## C dangling bond (backed by three Si) near the interface of nitrided SiO2 on 4H-SiC(11-20), site 0.8 Å into 4H-SiC from slab interface 1
HSE results
remark: one site in one model; this method missed its lab check
isotropic part of the C-13 hyperfine tensor on the atom with the most spin, charge state 0: 98.2 MHz